Simulation summary

orthorhombic Ag₂Ni₃(HPO₄)(PO₄)₂ (space group Ima2) by r2SCAN+U shifted to the HSE06 gap → RI (long-wavelength limit) 1.80, ε_∞ 3.22, RI at 589 nm 1.82, long-wavelength refractive-index anisotropy 0.037, 589 nm birefringence 0.040, Abbe number V_d 48
Ni2RhAu (space group P4/mmm) by r2SCAN → worst-axis ρ_0λ 10.6 ×10⁻¹⁶ Ω m², spin polarization P of the electric current 33 %
Ba3In2Ga2 (space group C2/m) by r2SCAN → Ba 5d PDOS at E_F (states/eV/Ba atom) 0.50, In 5s PDOS at E_F (states/eV/In atom) 0.025, In 5p PDOS at E_F (states/eV/In atom) 0.61, Ga 4s PDOS at E_F (states/eV/Ga atom) 0.010, Ga 4p PDOS at E_F (states/eV/Ga atom) 0.37
Ca3IrIn3Sn2 (space group P-62m) by r2SCAN → unscreened free-electron (Drude) plasma energy 3.52 eV, unscreened plasma energy (minimum over polarisation directions) 3.45 eV, lowest volume plasmon energy E_p 12.66 eV, absorptance averaged over the solar spectrum in the opaque limit 47 %, visible light transmission (VLT) through a 10 nm film 23 %, hyperbolic window width 0.00 eV
orthorhombic ScCo₂B₆ (space group Immm) by r2SCAN → imaginary dielectric function ε_2 (interband only) at 0.5 eV 25, imaginary dielectric function ε_2 (interband only) at 0.75 eV 22, imaginary dielectric function ε_2 (interband only) at 1 eV 25, imaginary dielectric function ε_2 (interband only) at 1.25 eV 25, imaginary dielectric function ε_2 (interband only) at 1.5 eV 22, imaginary dielectric function ε_2 (interband only) at 2 eV 20
triclinic Pd₈BiSe₂ (space group P1̄) by r2SCAN → Se 4p orbital occupancy per atom 4.2, DOS-weighted average of E − E_F over occupied Se 4p states -5.31 eV
cubic Na₁₅Sn₄ (space group I4̄3d) by r2SCAN (remark: metallic, and in good metals electrons carry most of the heat) → bulk-to-shear modulus ratio 1.83, longitudinal wave velocity 3.39 km/s, shear wave velocity 1.90 km/s, average speed of sound 2.12 km/s, Debye temperature 205 K, minimum lattice thermal conductivity κ_min 0.42 W m⁻¹ K⁻¹
hexagonal Ta₃C₂P (space group P6₃/mmc) by r2SCAN → perceptual lightness L* 85, a* 0.00, b* 6, CIELAB chroma 7
Ac3Ta2N5S2 (space group I4/mmm) by r2SCAN → first-neighbor distance r(Ta–N) 1.96 Å, first-neighbor distance r(Ac–N) 2.76 Å, first-neighbor distance r(Ta–S) 2.80 Å
tetragonal Ba₂Pt₄ZnGa₃ (space group P4̄m2) by r2SCAN → perceptual lightness L* 80, a* 0.00, b* 12, CIELAB chroma 12
triclinic C₂₀H₁₈I₂N₂O₆Pd (space group P1̄) by r2SCAN+rVV10 → CBM effective mass 3.40 m0
RbAmSe4 (space group P4/nbm) by r2SCAN+rVV10 → Am 6d PDOS at E_F (states/eV/Am atom) 0.090, Am 5f PDOS at E_F (states/eV/Am atom) 1.39, Se 4p PDOS at E_F (states/eV/Se atom) 0.15